| Compound | Symmetry | System | Functional | Remark | Result | observed |
|---|---|---|---|---|---|---|
| ScTaO4 | Cmc21 | - | r2SCAN | doubtful | orientationally averaged effective hole mass (harmonic average) 1.692 m0 | - |
| Bi1 Sb1 Te3 | - | 2D sheet | LDA+SOC | - | electron affinity χ 5.07 eV | - |
| theta-Al2O3 | C2/m | - | PBE+D4 | doubtful: it includes the strain energy of another functional's geometry | E_form -3.11 eV/atom | Al2O3 (α, R-3c): formation enthalpy = -1675.7 kJ/mol, or -3.4735 eV/atom |
| In | R-3m | (10-11) surface, 8.6 Å film | WC | doubtful: it includes the strain energy of another functional's geometry | surface energy per unit area 0.39 J/m^2 | In (I4/mmm): mean surface energy = 0.6 J/m² |